wurtzite GaN (space group P63mc), Fe on Ga's site next to Li on Ga's site, in its lowest form at each charge; HSE06 (remark: not checked against measurements); minimum principal component of the elastic dipole tensor, charge state -2, Fermi level at the valence band maximum (positive for expansion) 2.1 eV; intermediate principal value of the elastic dipole tensor (positive = expansive) for charge state -2, Fermi level at the VBM 2.6 eV; highest principal component of the elastic dipole tensor, P_max (charge state -2, Fermi level at the valence band maximum, positive for expansion of the host) 4.9 eV
fluorine-modified α-Al₂O₃(11̄02) (4.1 O/nm² of the bare surface replaced, each by 2 F), removal of one surface atom as AlF3(g), surface unit cell of 1.22 nm²; RPBE//r2SCAN+rVV10 (remark: not checked against measurements; a rebuilt layer, which a real surface needn't reach; an upper bound); removal energy at the easiest site found, with any ligands taken from the surface 3.06 eV
IGZO, O PKA, layered, Ga/Zn-ordered structure, axes b < a < c, bonded to 3 In and 1 Zn, 182-atom cell at 0 K, kicked along [-0.74 1 -0.52], 51° from pointing at a bonded neighbour, on a line that passes 0.7 Å from the Ga atom 3.8 Å ahead; r2SCAN molecular dynamics (remark: this method missed its lab check in oxides; may be off, as a trajectory didn't conserve energy well; may depend on the k-points and the cell's size; from the kinematics of one head-on collision with a free atom); threshold Xe ion energy for any lasting displacement damage 42.3 eV; electron beam energy threshold for any lasting displacement damage 108 keV
first transition state in the aqueous cleavage of the Si-O bond of Si(CH3)F2-OSiH3 (a cluster model of a low-k organosilicate) by HF with H3O⁺, 3 further explicit waters, etchant at 1 mol/L, its parts already together, associative path; at this point: Si-F forms and H transfer; ωB97M-V/SMD//B3LYP-D4; WBI(Si–O_leaving) 0.70; IAO partial charge of the central Si 1.90 e; leaving O atom charge (IAO) -0.99 e; Wiberg bond order of the Si–F bond being formed 0.20